Within DFT (PBEsol), KO3Br (space group P21/m) is found to have an ε(0) of 5.8. Experiment gives KO3Br (R3m) a static permittivity of 7.3 (298 K, at 2 MHz). ZrSiSe4 (space group I41/amd) was studied in DFT (PBEsol) (remark: doubtful), where its ε(0) equals 19.9.